First-principles data

| Crystal | Symmetry | System | Method | Remark | Result |
|---|---|---|---|---|---|
| m-HfO2 | - | carbon–carbon defect pair (C_{O}–C_{O}), charge -2, on the O site with 4 Hf at 2.14 to 2.25 Å and the O site with 3 Hf at 2.04 to 2.14 Å, atom: Hf with 5 O at 2.03 to 2.48 Å and 2 C at 2.11 to 2.17 Å, 2.1 Å from the defect | HSE06 ΔSCF on r²SCAN geometries | such values missed their lab check, which had only other elements; the frozen core may make Hf's shifts 10 to 20% too large | core-level Hf 4f binding-energy shift (relative to the perfect crystal) -2.13 eV |
| amorphous HfO2 between TiN(001) electrodes with 5.2 more O per nm² | - | Hf atom (bonded to 6 O at 1.95 to 2.20 Å; bonded to the added O; 3.9 Å into the amorphous HfO2 from the electrode's outer plane) at interstitial O (4.3 Å into the amorphous HfO2 from the electrode's outer plane) in a stack | LAK ΔSCF on r²SCAN geometries | atoms' shifts narrowly missed their lab check; one small model of the interface; the stack has a lower, rebuilt form; includes a wider rearrangement of the stack; atoms move off their sites; the shift's zero is unsure by a few tenths of an eV; the frozen core made Hf's shifts 21% too large in test molecules | core-level Hf 4f binding-energy shift (relative to the mean line 3 to 5.5 Å from the metal in the amorphous HfO2 without the defect) -0.28 eV |
| monoclinic-phase (001) HfO2 on top of a-SiO2 | - | Hf atom (bonded to 6 O at 2.07 to 2.33 Å; 2.0 Å from the defect's centre; 1.4 Å into the monoclinic HfO2 from the interface) at an O vacancy (charge 0; 1.5 Å into the monoclinic HfO2 from the interface) in a stack | r²SCAN ΔSCF on HSE06 geometries | atoms' shifts narrowly missed their lab check; one small model of the interface; the frozen core made Hf's shifts 21% too large in test molecules | core-level Hf 4f binding-energy shift (relative to the mean line inside the monoclinic HfO2 without the defect) 0.21 eV |
| interface model of orthorhombic Hf0.5Zr0.5O2(100) on a-SiO2 | - | Hf atom (bonded to 7 O at 2.06 to 2.26 Å; 3.7 Å into the orthorhombic Hf0.5Zr0.5O2 from the interface) in a stack | HSE06 ΔSCF | atoms' shifts narrowly missed their lab check; one small model of the interface; the alloy is an ordered stand-in; the frozen core made Hf's shifts 21% too large in test molecules | core-level Hf 4f binding-energy shift (relative to the mean line inside the orthorhombic Hf0.5Zr0.5O2) -0.01 eV |
| HfZrO4 | Pc, #7 | nitrogen–vacancy defect pair (N_{O}–V_{O}), polar orthorhombic phase, Hf and Zr in alternate (001) planes, charge -1, on the O site with 2 Hf at 2.12 to 2.24 Å and 2 Zr at 2.15 to 2.26 Å and the O site with 2 Hf at 2.13 to 2.25 Å and 2 Zr at 2.13 to 2.26 Å, atom: Hf with 5 O at 2.07 to 2.23 Å and 1 N at 2.13 Å, 2.1 Å from the defect | PBEsol ΔSCF on r²SCAN geometries | such values missed their lab check, which had only other elements; the frozen core may make Hf's shifts 10 to 20% too large | core-level Hf 4f binding-energy shift (relative to the perfect crystal) -0.88 eV |
| a-HfO2/a-Al2O3 stack | - | Hf atom (bonded to 6 O at 2.04 to 2.24 Å; 2.3 Å from the defect's centre; 3.7 Å into the amorphous HfO2 from the interface) at an O vacancy (charge +1; spin moment 1 μB; 4.1 Å into the amorphous HfO2 from the interface) in a stack | HSE06 ΔSCF | atoms' shifts narrowly missed their lab check; one small model of the interface; the mean of any spin-split line; includes a wider rearrangement of the stack; includes a move of the unpaired electrons, which photoemission may not show; the frozen core made Hf's shifts 21% too large in test molecules | core-level Hf 4f binding-energy shift (relative to the same atom without the defect) -0.70 eV |
| HfO2/SiO2 on Si(110) | - | Hf atom (bonded to 6 O at 1.97 to 2.26 Å; bonded to the added O; 0.3 Å into the amorphous SiO2 from the SiO2/HfO2 interface nearest the channel's lower face) at interstitial O (charge -2; 0.8 Å into the amorphous HfO2 from the SiO2/HfO2 interface nearest the channel's lower face) in a stack | PBEsol ΔSCF on HSE06 geometries | atoms' shifts narrowly missed their lab check; one small model of the interface; includes a wider rearrangement of the stack; without the defect, a final state kept from drawing electrons into an empty level; a final state kept from drawing electrons into an empty level; the frozen core made Hf's shifts 21% too large in test molecules | core-level Hf 4f binding-energy shift (relative to the same atom without the defect) -0.71 eV; initial-state part of the Hf 4f shift (relative to the same atom without the defect) -0.68 eV; final-state (screening) part of the Hf 4f shift (relative to the same atom without the defect) -0.03 eV |